DFT results

| compound | space group | method | result |
|---|---|---|---|
| Fr4FeGa3S8 | P1 | r2SCAN+rVV10 | electrons per atom (filled shells, Fe 3d) 6.2; band centre from the valence band top (filled shells, Fe 3d) -3.60 eV; electrons per atom (filled shells, Ga 4s) 0.9; band centre from the valence band top (filled shells, Ga 4s) -7.31 eV; electrons per atom (filled shells, Ga 4p) 1.7; electrons per atom (filled shells, S 3p) 4.8 |
| InAu₆Sc | C2/m, no. 12 | r²SCAN | electrons per atom (filled shells, In 5p) 2.5; band centre from the Fermi level (filled shells, In 5p) -4.10 eV |
| AuZnCsS₂ | Cmme, no. 67 | r2SCAN+rVV10 | electrons per atom (filled shells, Cs 5p) 6.0; band centre from the valence band top (filled shells, Cs 5p) -8.79 eV; electrons per atom (filled shells, Zn 3d) 10; band centre from the valence band top (filled shells, Zn 3d) -6.72 eV; electrons per atom (filled shells, Au 5d) 9.6; band centre from the valence band top (filled shells, Au 5d) -3.49 eV |
| Zr₂BBi | P6₃/mmc, no. 194 | r²SCAN | electrons per atom (filled shells, Bi 6p) 3.4; band centre from the Fermi level (filled shells, Bi 6p) -3.11 eV |
| HfPd8Ga2 | C2/m | r²SCAN | electrons per atom (filled shells, Ga 4p) 2.1; band centre from the Fermi level (filled shells, Ga 4p) -3.80 eV |
| Al₂AuSc | P4/mmm, no. 123 | r²SCAN | electrons per atom (filled shells, Sc 3d) 2.1; band centre from the Fermi level (filled shells, Sc 3d) -1.99 eV; electrons per atom (filled shells, Au 5d) 9.5; band centre from the Fermi level (filled shells, Au 5d) -5.38 eV; electrons per atom (filled shells, Al 3p) 2.3; band centre from the Fermi level (filled shells, Al 3p) -3.38 eV |
| Cu₂BiKS₃ | P1̄, no. 2 | r²SCAN | electrons per atom (filled shells, K 3p) 6.0; band centre from the valence band top (filled shells, K 3p) -14.40 eV; electrons per atom (filled shells, Bi 6s) 1.9; band centre from the valence band top (filled shells, Bi 6s) -11.10 eV; electrons per atom (filled shells, Bi 6p) 2.4; electrons per atom (filled shells, Cu 3d) 9.7 |
| Mg3PtCu2 | P-3m1 | r²SCAN | electrons per atom (filled shells, Pt 5d) 9.5; band centre from the Fermi level (filled shells, Pt 5d) -3.43 eV; electrons per atom (filled shells, Cu 3d) 9.9; band centre from the Fermi level (filled shells, Cu 3d) -3.11 eV |
| VHfCa₂O₆ | P2₁/c, no. 14 | r2SCAN+U | electrons per atom (filled shells, Hf 5d) 1.8; band centre from the valence band top (filled shells, Hf 5d) -4.43 eV; electrons per atom (filled shells, V 3d) 2.9; band centre from the valence band top (filled shells, V 3d) -3.67 eV; electrons per atom (filled shells, O 2p) 5.1; band centre from the valence band top (filled shells, O 2p) -3.44 eV |
| kieserite-type NiSeO₄·H₂O | - | r2SCAN+U | electrons per atom (filled shells, O 2p) 5.0; band centre from the valence band top (filled shells, O 2p) -3.13 eV |
| Ga₄Ru₂CoY | R3̄m, no. 166 | r²SCAN | electrons per atom (filled shells, Y 4d) 2.0; band centre from the Fermi level (filled shells, Y 4d) -2.21 eV; electrons per atom (filled shells, Co 3d) 8.0; band centre from the Fermi level (filled shells, Co 3d) -1.66 eV; electrons per atom (filled shells, Ru 4d) 7.5; band centre from the Fermi level (filled shells, Ru 4d) -2.18 eV |
| Li2HgSI2 | Cmc21 | r2SCAN+rVV10 | electrons per atom (filled shells, Hg 5d) 9.9; band centre from the valence band top (filled shells, Hg 5d) -5.93 eV; electrons per atom (filled shells, S 3p) 5.0; electrons per atom (filled shells, I 5p) 5.7; band centre from the valence band top (filled shells, I 5p) -0.90 eV |
| PbOs₂Ce₆ | C2/m, no. 12 | r²SCAN | electrons per atom (filled shells, Pb 6s) 1.5; band centre from the Fermi level (filled shells, Pb 6s) -8.62 eV; electrons per atom (filled shells, Pb 6p) 2.8; band centre from the Fermi level (filled shells, Pb 6p) -1.80 eV |
| ZnAu₂La₃ | P4/mmm, no. 123 | r²SCAN | electrons per atom (filled shells, La 5d) 2.3; band centre from the Fermi level (filled shells, La 5d) -2.06 eV; electrons per atom (filled shells, La 4f) 0.2; band centre from the Fermi level (filled shells, La 4f) -1.66 eV; electrons per atom (filled shells, Au 5d) 9.6; band centre from the Fermi level (filled shells, Au 5d) -4.83 eV |
| Sn₈InBa₂ | P1̄, no. 2 | r²SCAN | electrons per atom (filled shells, Ba 5p) 6.0; band centre from the Fermi level (filled shells, Ba 5p) -14.04 eV; electrons per atom (filled shells, In 5s) 1.3; band centre from the Fermi level (filled shells, In 5s) -5.23 eV; electrons per atom (filled shells, In 5p) 2.0; band centre from the Fermi level (filled shells, In 5p) -3.32 eV |
| CuPd₆Cr | P4/mmm, no. 123 | r²SCAN | electrons per atom (filled shells, Cr 3d) 4.8; band centre from the Fermi level (filled shells, Cr 3d) -1.85 eV; electrons per atom (filled shells, Pd 4d) 9.3; band centre from the Fermi level (filled shells, Pd 4d) -2.73 eV; electrons per atom (filled shells, Cu 3d) 9.8; band centre from the Fermi level (filled shells, Cu 3d) -1.98 eV |
| monoclinic vanadium trioxide | - | r2SCAN+U | electrons per atom (filled shells, V 3d) 3.1; band centre from the valence band top (filled shells, V 3d) -2.47 eV; electrons per atom (filled shells, O 2p) 5.0; band centre from the valence band top (filled shells, O 2p) -4.62 eV |
| La₃C₂I₃ | C222₁, no. 20 | r2SCAN+rVV10 | electrons per atom (filled shells, La 5d) 2.0; electrons per atom (filled shells, La 4f) 0.2; band centre from the valence band top (filled shells, La 4f) -2.42 eV; electrons per atom (filled shells, C 2p) 3.0; band centre from the valence band top (filled shells, C 2p) -3.80 eV; electrons per atom (filled shells, I 5p) 5.2 |
| GdO₂H₂I | P2₁/m, no. 11 | r2SCAN+rVV10 | electrons per atom (filled shells, Gd 5d) 1.2; band centre from the valence band top (filled shells, Gd 5d) -4.22 eV; electrons per atom (filled shells, Gd 4f) 7.1; band centre from the valence band top (filled shells, Gd 4f) -4.53 eV; electrons per atom (filled shells, O 2p) 4.9; band centre from the valence band top (filled shells, O 2p) -4.55 eV |
| SrGaF5 | P212121 | r²SCAN | electrons per atom (filled shells, Ga 4s) 0.4; band centre from the valence band top (filled shells, Ga 4s) -4.95 eV; electrons per atom (filled shells, Ga 4p) 0.5; band centre from the valence band top (filled shells, Ga 4p) -2.91 eV; electrons per atom (filled shells, F 2p) 5.7; band centre from the valence band top (filled shells, F 2p) -1.42 eV |
| PdYAs | P6₃/mmc, no. 194 | r²SCAN | electrons per atom (filled shells, Y 4d) 1.9; band centre from the Fermi level (filled shells, Y 4d) -3.38 eV; electrons per atom (filled shells, Pd 4d) 9.2; band centre from the Fermi level (filled shells, Pd 4d) -3.89 eV; electrons per atom (filled shells, As 4s) 1.5; band centre from the Fermi level (filled shells, As 4s) -12.10 eV |
| kesterite-type copper cobalt tin selenide | - | r²SCAN | electrons per atom (filled shells, Sn 5p) 2.0; electrons per atom (filled shells, Se 4p) 4.7; band centre from the valence band top (filled shells, Se 4p) -3.76 eV |
| Zr2SbAs | P63/mmc | r²SCAN | electrons per atom (filled shells, Zr 4d) 3.1; band centre from the Fermi level (filled shells, Zr 4d) -2.71 eV; electrons per atom (filled shells, Sb 5s) 1.5; band centre from the Fermi level (filled shells, Sb 5s) -9.79 eV; electrons per atom (filled shells, Sb 5p) 3.7; band centre from the Fermi level (filled shells, Sb 5p) -3.00 eV |
| WNaRbS₄ | P2₁/m, no. 11 | r2SCAN+rVV10 | electrons per atom (filled shells, Rb 4p) 6.0; band centre from the valence band top (filled shells, Rb 4p) -9.86 eV; electrons per atom (filled shells, W 5d) 4.6; electrons per atom (filled shells, S 3p) 4.6; band centre from the valence band top (filled shells, S 3p) -1.82 eV |
| BiNiSc2O6 | R3 | r2SCAN+U | electrons per atom (filled shells, Bi 6s) 1.5; band centre from the valence band top (filled shells, Bi 6s) -8.75 eV; electrons per atom (filled shells, Bi 6p) 1.2; band centre from the valence band top (filled shells, Bi 6p) -4.67 eV; electrons per atom (filled shells, Ni 3d) 8.2; band centre from the valence band top (filled shells, Ni 3d) -3.28 eV |
| In₂NiSc | Cmcm, no. 63 | r²SCAN | electrons per atom (filled shells, In 5p) 2.4; band centre from the Fermi level (filled shells, In 5p) -3.11 eV |
| ZnRa₂Sb₂ | Ibam, no. 72 | r2SCAN+rVV10 | electrons per atom (filled shells, Zn 3d) 10; band centre from the valence band top (filled shells, Zn 3d) -7.12 eV; electrons per atom (filled shells, Sb 5s) 1.8; band centre from the valence band top (filled shells, Sb 5s) -8.44 eV; electrons per atom (filled shells, Sb 5p) 4.8; band centre from the valence band top (filled shells, Sb 5p) -1.49 eV |
| MgScLaGe₂ | I4̄m2, no. 119 | r²SCAN | electrons per atom (filled shells, La 5d) 2.2; band centre from the Fermi level (filled shells, La 5d) -2.06 eV; electrons per atom (filled shells, La 4f) 0.2; band centre from the Fermi level (filled shells, La 4f) -1.48 eV; electrons per atom (filled shells, Sc 3d) 1.9; band centre from the Fermi level (filled shells, Sc 3d) -1.60 eV |
| Na2Sr2Tl | I4/mmm | r²SCAN | electrons per atom (filled shells, Tl 6s) 1.8; band centre from the Fermi level (filled shells, Tl 6s) -6.58 eV; electrons per atom (filled shells, Tl 6p) 3.0; band centre from the Fermi level (filled shells, Tl 6p) -1.19 eV |
| MoWSe₃S | P3m1, no. 156 | r2SCAN+rVV10 | electrons per atom (filled shells, S 3p) 4.3; band centre from the valence band top (filled shells, S 3p) -4.20 eV |
| Ag₂Ca₆Sr | C2/m, no. 12 | r²SCAN | electrons per atom (filled shells, Ag 4d) 9.9; band centre from the Fermi level (filled shells, Ag 4d) -5.09 eV |
| CoNiPd2 | P4/mmm | r²SCAN | electrons per atom (filled shells, Co 3d) 7.6; band centre from the Fermi level (filled shells, Co 3d) -2.68 eV; electrons per atom (filled shells, Ni 3d) 8.8; band centre from the Fermi level (filled shells, Ni 3d) -1.89 eV; electrons per atom (filled shells, Pd 4d) 9.3; band centre from the Fermi level (filled shells, Pd 4d) -3.39 eV |